First-principles data

Within r2SCAN molecular dynamics, a recoiling Si atom in Si (Fd-3m) (bonded to 4 Si, 144-atom cell at 0 K, kicked along [-0.33 -0.95 -1], 49° from pointing at a bonded neighbour, on a line that passes 0.9 Å from the Si atom 3.7 Å ahead, one trajectory after a recoil of 11.9 eV) is found to have a potential energy relative to the perfect crystal at 37.17 fs of 7.62 eV, a potential energy relative to the perfect crystal at 57.37 fs of 9.27 eV and a potential energy relative to the perfect crystal at 85.28 fs of 10.54 eV.
AlCl3/m-WO3(001) (clean surface) (undissociated, 0.92 molecules/nm²) was studied in rev-vdW-DF2//r2SCAN+rVV10 (remark: not checked against measurements; counts from the monomer, though the vapour can be largely dimers), where its adsorption energy E$_{ads}$ (negative = exothermic) equals -1.76 eV.
Within rev-vdW-DF2, cleavage of hydrogen from surface-bound Nb(CH$_{3}$)$_{2}$, with Nb(CH$_{2}$)(CH$_{3}$) and H both staying adsorbed, on NbSi$_{2}$(10-12) terminated by silicon (remark: this method puts whole depositions too far uphill; a bond is so stretched that an adsorbate may be little more than its pieces) is found to have a reaction energy at infinite separation of the adsorbed species of -0.23 eV.
Within r2SCAN+rVV10, a C atom (in CH3; bonded to 3 H, and to In of the surface) of reacted ZnMe2 (split into CH3Zn (on O) and CH3 (on In)) on clean amorphous InGaZnO$_{4}$ surface (adsorbed at an areal density of 0.86/nm²) (remark: one small patch, and a learned potential made the glass; other products may be lower) is found to have a carbon–hydrogen bond length of 1.09 Å, a distance from adsorbate C to the bonded surface In atom of 2.14 Å and a height h above the top non-H atom of the adsorbate-free slab of 1.0 Å.
gaseous ZnMe(iPr) (name: isopropyl(methyl)zinc) was studied in r2SCAN-D4//ωB97X-D3(BJ) (remark: this method's mean absolute error is over its lab check's limit), where its ionization energy without geometry relaxation equals 8.31 eV.
Within DD-r2SCAN, a pair made of nitrogen incorporated on the oxygen sublattice and a hydrogen interstitial in m-hafnium oxide (4-fold Hf-coordinated O site, mean distance 2.20 Å, total magnetic moment 1 μB for q = -1 and 0 μB for q = -2, metastable configuration for q = -1) (remark: one charge is never the lowest (negative U); the pair isn't bound at some charges; the host also self-traps holes; such values missed their lab check) is found to have an E$_{em}$ for hole capture at q = -2 (vertical, if radiative) of 1.57 eV and a vertical photoionisation energy for hole release from charge state -1 of 5.42 eV.
the carbon-depositing step CCC* → C2* + C* on mixed aluminum/nickel-terminated NiAl(110) was studied in rev-vdW-DF2 (remark: not checked against measurements), where its reaction energy at infinite separation of the adsorbed species equals -0.39 eV.
Within optB88-vdW//r2SCAN+rVV10, the reaction aniline → NHPh* + H* (by N-H scission, opening one of the surface's Si-O bonds) on α-cristobalite SiO2(101) with 4.9 OCH3 per nm² (1.63 nm² cell) (remark: not checked against measurements) is found to have an energy change of reaction from isolated reactants to adsorbed products of 0.79 eV.
Ta(NH$_{3}$)Cl$_{2}$* → Ta(HCl)(NH$_{2}$)Cl* on the N-terminated ε-TaN(10-11) surface was studied in rev-vdW-DF2 (remark: further bonds break past the saddle), where its r(N···H) of the scissile bond in the transition structure equals 1.79 Å, its Cl-H separation at the saddle point for the nascent bond equals 1.38 Å, its abs(ν$_{imag}$) at the TS, rigid slab equals 297 cm-1, its net Bader charge of the adsorbate at the transition state equals 0.37 e and its ZPVE correction to the forward barrier height equals -0.18 eV.
Within r2SCAN+rVV10, isolated Pd atom on defective free-standing ML 1H-MoSe$_{2}$ (one V_Se, upper Se sublayer) (where the adatom comes to rest after approaching the upper face) (remark: this method missed its lab check) is found to have a Δz from the sheet mid-plane (positive upward) of 1.84 Å.
Within RPBE//rev-vdW-DF2, the step in which adsorbed CH$_{2}$CH and adsorbed O react to give adsorbed C$_{2}$H$_{2}$ and adsorbed OH on Cu(111) (remark: not checked against measurements) is found to have a reaction energy at infinite separation of the adsorbed species of -0.43 eV.
the reaction Ru(acac)3(g) + [Al(N(CH3)2)3]2(g) → Ru(s) + 2 Al(N(CH3)2)2(acac)(g) + Hacac(g) + 2 CH3NCH2(g) + 1/2 H2(g) (Hacac: acetylacetone (enol), acac: acetylacetonate) was studied in RPBE//rev-vdW-DF2 (remark: this method missed its lab check, putting depositions too far uphill), where its ΔE$_{rxn}$ (electronic) equals -1.54 eV, its Δ$_{r}$G at 200 °C, p$_{i}$ = 1 bar for every gas equals -4.89 eV, its Δ$_{r}$G at 300 °C, p$_{i}$ = 1 bar for every gas equals -5.51 eV and its Δ$_{r}$G at 400 °C, p$_{i}$ = 1 bar for every gas equals -6.12 eV.